DFT results

Ru(0001), with a full layer of H in fcc hollows, surface Ru atom (bonded to 3 H and 9 Ru, and to C of the adsorbate; level with the adsorbate-free surface's top heavy atom) beside intact adsorbed C2H2, coverage 0.99 per nm²
functional: RPBE ΔSCF on r2SCAN+rVV10 geometries
remark: at best metastable, as a reacted form is lower; a bond of the surface opens
core-level Ru 3d5/2 binding energy (from the Fermi level, calibrated to one measured line): 279.83 eV
core-level Ru 3d5/2 binding-energy shift (relative to the substrate's own line): -0.17 eV